With DFT (PBEsol), we obtain for ordered TaPtSi₀.₂₅Ge₀.₇₅ (Pm, No. 6) a density of states N(E) averaged over approximately EF ± 0.4 eV of 0.515 states/eV per atom.